Simulation summary

formula, space group, system, functional, remark, result, measured
hexagonal TiMoS2Se2, P-6m2, -, DFT-LDA, -, lowest optical phonon at the zone centre (negative if imaginary) 30.69 cm⁻¹, -
orthorhombic CaZnGa2, Cmcm, -, r2SCAN+rVV10, -, volume 19.0 Å³/atom, -
Cu5S2SeTe2, R3m, -, DFT (PBEsol), -, energy of formation -0.09 eV/atom, -
tetragonal KCoO2, P4/nmm, "biaxially strained by +2% in the (001) plane, cell otherwise fixed", DFT (PBEsol), not the ground state, net moment 1.00 μB/atom, -
Cd4S2TeSe, I-4m2, -, DFT (PBEsol), -, volume 22.2 Å³/atom, -
CoBr3, C2/m, -, hybrid DFT (HSE06), -, calculated smallest direct gap 2.625 eV, -
monoclinic Sr3VO4, P2/c, -, DFT (PBEsol), -, net moment 0.00 μB/atom, -
Na3Ag2AuF6, C2/m, -, DFT (PBEsol), -, volume 15.0 Å³/atom, -
tetragonal Ti4Ta4SeS3, I4mm, -, rVV10, -, bulk modulus 73 GPa, -
orthorhombic Ti4CoPd, Cmmm, -, DFT (r2SCAN), -, volume 15.0 Å³/atom, -
epsilon-bismuth oxide, -, under biaxial strain of +3% in the (100) plane, DD-r2SCANH, -, calculated smallest direct gap 4.047 eV, "unstrained Bi2O3 (β, tetragonal, P-421c): band gap 2.58 eV"
orthorhombic TaNbW2, Imm2, -, optB86b-vdW, -, density of states within about 0.2 eV of the Fermi level 0.652 states/eV per atom; mean Fermi velocity 6.044 10⁵ m/s, -
trigonal MgCdZn4Te6, P3m1, -, DFT (PBEsol), without LO-TO splitting, top optical phonon 283 cm-1, -
Hg4SiGe3Te4, P3m1, -0.75% biaxial strain in the (0001) plane, v2-sregTM, -, calculated band gap 0.00 eV, -
rhombohedral CrAlF6, R-3, -, DFT (PBEsol), -, mean electron mass 3.31 m_e, -
rhombohedral CdHgZn2S4, R3m, -, PBEsol+U, -, volume 21.8 Å³/atom, -
MgHfCuZn, F-43m, -, SCAN, -, energy of formation -0.23 eV/atom, -
monoclinic BiSb3O8, C2, -, DFT (r2SCAN), doubtful, hole mass (harmonic mean over directions) 3.475 m_e, -
trigonal Ti3S4Se2, P3m1, with the lattice vectors of Hf3S4Se2, rVV10, doubtful: the gap is so narrow that the bands may be crossed or inverted, calculated band gap 0.10 eV, -
monoclinic Cs3RbHFBr2, Pm, -, r2SCAN+D3(BJ), doubtful: it includes the strain energy of another functional's geometry, energy of formation -1.85 eV/atom, -
cubic Cd6TiO8, Fm-3m, -, LDA+U, -, volume 12.9 Å³/atom, -
FeSi-type ruthenium monosilicide, -, under uniaxial strain of -3% in the [001] direction, HISS, -, volume 12.5 Å³/atom, -
2H-tungsten diselenide, -, "biaxially strained by +2.25% in the (0001) plane, cell otherwise fixed", rev-vdW-DF2, -, lowest optical phonon at the zone centre (negative if imaginary) 20.37 cm⁻¹, -
orthorhombic CsHO, Cmc21, -, r2SCAN-L, -, volume 18.3 Å³/atom, -